When In0.25Ga0.75As (alloy, F-43m) is measured, the band gap is 1.18 eV (film, strained on GaAs, optical measurement). At the LDA level, As4Ga3In (#156) shows a calculated band gap Eg of 0.00 eV. At the PBE level, AlC2La6Zn (#123) (cell parameters taken from La6ZnInC2) shows a calculated band gap Eg of 0.00 eV.